Computed values

4H-SiC (P63mc), Mg on Si's site next to Si on C's site, 4H polytype, charge +3, Cs symmetry; RPBE at r2SCAN's lattice; mean separation of the defect's silicon atom from 3 neighbouring carbon atoms: 1.847 angstrom